Simulation summary

At the DFT-r2SCAN level, ZnTi(SO4)3 in R3c shows a largest phonon frequency in the Brillouin zone of 1344 cm^-1, an average phonon frequency ⟨ω⟩ of 509 cm^-1, a first-moment Debye temperature of 976 K, a max. phononic bandgap width of 240 cm^-1, a zero-point energy (ZPE) of 94.7 meV/atom and a cv at 298 K of 0.676 J/(g K).
According to r²SCAN+rVV10, Si(NH3)2F4·2NH3 in Cmce has a largest phonon frequency in the Brillouin zone of 3564 cm^-1, a frequency of the uppermost LO branch as q → 0 of 3563 cm^-1, an average phonon frequency ⟨ω⟩ of 1180 cm^-1, a first-moment Debye temperature of 2264 K, a max. phononic bandgap width of 1084 cm^-1 and a zero-point energy (ZPE) of 219.5 meV/atom.